With r²SCAN, we obtain for monoclinic Mn4Li6As5 (space group No. 5) a volume of 18.1 Å³/atom. Calculations on orthorhombic CaH3N (space group No. 62) with GW (G0W0@r2SCAN) yield a calculated band gap of 6.38 eV. Calculations on cubic PtNaSb (space group No. 198) with r²SCAN yield a volume of 25.9 Å³/atom. With GGA-PBE, we obtain for tetragonal Mg7Dy (space group No. 123) (nonmagnetic calculation) a shear modulus of 22 GPa and a Young's modulus of 56 GPa. Measurements on CdGeP2 (I-42d) find a formation enthalpy of -97.2 kJ/mol. Calculations on chalcopyrite cadmium germanium phosphide (space group No. 122) with r²SCAN yield a formation energy of -0.17 eV/atom. Calculations on rock-salt sodium fluoride (ion: Na, by: vacancy) with the learned potential PET-MAD (on structures that it relaxed and DFT didn't) yield a migration barrier for Na by vacancies, by a learned potential of 0.75 eV and a migration barrier for Na by vacancies in all three directions, by a learned potential of 0.75 eV. With r2SCAN+U, we obtain for tetragonal Ni2Ac2O5 (space group No. 123) a largest atomic moment of 1.53 μB, a magnetisation of 0.00 T and a lead of parallel spins over the best other order of -131 meV per magnetic atom. Calculations on tetragonal Ti4CaO9 (space group No. 75) with r²SCAN yield a formation energy of -3.17 eV/atom.